Computed values

Ta4NiPd5 (space group Cmmm, no. 65) / PET-OMat-S (machine-learned potential) / average volume per atom: 15.7 Å^3/atom
ZnAu2Al (space group P4/mmm, no. 123), at the lattice parameters of MgAu2Al / AM05 / density of states N(E) averaged over approximately E_F ± 0.2 eV: 0.238 states/eV per atom / Fermi-surface average of v_F: 12.68 10⁵ m/s